## W substituting for In close to the interface between amorphous Al2O3 and bixbyite In2O3(001), at a depth of 3.7 Å from interface 1 in bixbyite In2O3
HSE06 results
remark: one site in one model; this method missed its lab check
(+3/+2) charge-transition level measured from the valence-band top of bixbyite In2O3: 2.42 eV